DFT results

r2SCAN on r2SCAN+rVV10 geometries run on bare Mo(110), surface Mo atom (bonded to 10 Mo, and to 2 O and Ru of the adsorbate; 0.2 Å above the adsorbate-free surface's top heavy atom) beside reacted RuO4 (split into ORu (on Mo) and 3 × O (on Mo)), coverage 0.89 per nm² (remark: other products may be lower) finished: Bader charge of Mo (ground state) = 0.74 e, Bader charge of Mo (with the core hole, counting its charge) = 0.29 e